DFT results

compound; space group; case; functional; remark; isotropic ⁸⁹Y hyperfine coupling a [MHz]; axial ⁸⁹Y hyperfine coupling b (A∥ = a + 2b) [MHz]
cubic Y2O3; Ia-3; Si on Y's site, charge +2, spin 1/2, on the Y site with 6 O at a mean 2.28 Å, about C1 symmetry, nucleus: Y with 6 O at 2.21 to 2.53 Å, 2.34 Å from the atom with the most spin; r2SCAN on HSE06 geometries; the isotropic part lacks core polarization; 5.56; 0.17